HSE06 gives intermetallic Hf2GaBi3 (space group P-4m2) a lowest optical phonon frequency at Γ (imaginary shown as negative) of 58.51 cm-1.

PBEsol predicts that Zr6AuAg (space group Pm-3) has a lowest optical phonon frequency at Γ (imaginary shown as negative) of 93.22 cm-1, an electron-phonon mass enhancement parameter λ of 0.800 and an electron mean free path at 300 K of 2.339 nm.

r2SCAN+D3(BJ) predicts that HfZrTiSe6 (hafnium zirconium titanium selenide) (space group P312) (P = 0.5 GPa) has a lowest optical phonon frequency at Γ (imaginary shown as negative) of 61.07 cm-1.

HSE06 predicts that MoAs2 (molybdenum arsenide) (space group P6_3/mmc) (lattice parameters set to CrAs2 values) has a lowest optical phonon frequency at Γ (imaginary shown as negative) of 50.04 cm-1.

vdW-DF2 predicts that Lu3GaN (lutetium gallium nitride) (space group Pm-3m) has a lowest optical phonon frequency at Γ (imaginary shown as negative) of 89.34 cm-1.

PBEsol predicts that Bi4O7 (bismuth oxide) (space group P-1) (biaxially strained by -1% in the (001) plane) has a lowest optical phonon frequency at Γ (imaginary shown as negative) of 46.98 cm-1.

EAM (force field) gives Zr2TiAg (space group P42/mmc) a lowest optical phonon frequency at Γ (imaginary shown as negative) of 37.96 cm-1.

PBEsol predicts that δ-WN (+2.25% shear, axes [0001] and [1-100]) has a lowest optical phonon frequency at Γ (imaginary shown as negative) of 445.4 cm-1.

PET-MAD-S 1.6 (machine-learned potential) predicts that YHfZr2N (yttrium hafnium zirconium nitride) (space group P4/mmm) has a lowest optical phonon frequency at Γ (imaginary shown as negative) of 124.1 cm-1.

r²SCAN predicts that intermetallic Sc2RuZn2 (space group I4/mmm) has a lowest optical phonon frequency at Γ (imaginary shown as negative) of 114.3 cm-1.

r²SCAN gives Al2B3P4As (space group R3m) a lowest optical phonon frequency at Γ (imaginary shown as negative) of 84.17 cm-1.

r²SCAN gives PbSc2RuO6 (lead scandium ruthenium oxide) (space group R3) (biaxially strained by +1% in the (0001) plane) a lowest optical phonon frequency at Γ (imaginary shown as negative) of -416.4 cm-1.

PET-MAD-S 1.6 (machine-learned potential) gives intermetallic ZrAl2 (space group P6/mmm) (uniaxial strain ε = -1.5% along [1-100]) a lowest optical phonon frequency at Γ (imaginary shown as negative) of 138.8 cm-1.

r²SCAN predicts that AlW2Mo5 (space group I4/mmm) has a lowest optical phonon frequency at Γ (imaginary shown as negative) of 143.7 cm-1.

HSE06 predicts that ordered In0.5Al0.5Sb (space group R3m) (uniaxial strain ε = -0.8% along [11-20]) has a lowest optical phonon frequency at Γ (imaginary shown as negative) of 32.53 cm-1.

PBEsol predicts that intermetallic Zr2TiCu (space group P4/mmm) (biaxially strained by +3% in the (100) plane) has a lowest optical phonon frequency at Γ (imaginary shown as negative) of 105.7 cm-1.

r2SCAN+D3(BJ) predicts that ordered TiMoS2.5Te1.5 (space group P3m1) (uniaxial strain ∥ [1-100]: +2.25%, transverse dimensions constant) has a lowest optical phonon frequency at Γ (imaginary shown as negative) of 15.10 cm-1.

When AlP (cubic, F-43m) at ambient pressure is measured, the thermal conductivity is 92 W/(m K). When AlP (zincblende, F-43m) at ambient pressure is measured, the thermal conductivity is 0.9 W/(cm K). PBEsol predicts that wurtzite AlP (space group P6_3mc) (P = 1.5 GPa) has a lowest optical phonon frequency at Γ (imaginary shown as negative) of 95.92 cm-1, a κ_l,avg (300 K) of 74.55 W/mK, a phonon thermal conductivity perpendicular to the c-axis at 300 K of 74.61 W/mK, a lattice contribution to the c-axis thermal conductivity at 300 K of 74.42 W/mK and a direction-averaged lattice contribution to the thermal conductivity at 300 K with every element isotopically pure of 74.55 W/mK.

vdW-DF3-opt1 predicts that intermetallic Ba2Ag (space group I4/mcm) (lattice parameters set to Ca2Ag values) has a lowest optical phonon frequency at Γ (imaginary shown as negative) of -37.32 cm-1.

PBEsol gives Ti4Te3Se (space group C2) (on the lattice of Hf4Te3Se) a lowest optical phonon frequency at Γ (imaginary shown as negative) of 86.59 cm-1.

PBEsol gives GaBP2 (space group P3m1) a lowest optical phonon frequency at Γ (imaginary shown as negative) of 114.3 cm-1.

r²SCAN predicts that KNbS3 (potassium niobium sulfide) (space group R-3) has a lowest optical phonon frequency at Γ (imaginary shown as negative) of 75.66 cm-1, a mean high-frequency relative permittivity of 6.771 and a direction-averaged n(0) of 2.602.

PBEsol predicts that ordered Ga0.25Al0.75P0.5As0.5 (space group Amm2) (P = 6 GPa) has a lowest optical phonon frequency at Γ (imaginary shown as negative) of 62.32 cm-1, a κ_l,avg (300 K) of 32.58 W/mK and a direction-averaged lattice contribution to the thermal conductivity at 300 K with every element isotopically pure of 33.00 W/mK.

optB88-vdW predicts that TaNiGa (space group F-43m) has a lowest optical phonon frequency at Γ (imaginary shown as negative) of 193.8 cm-1.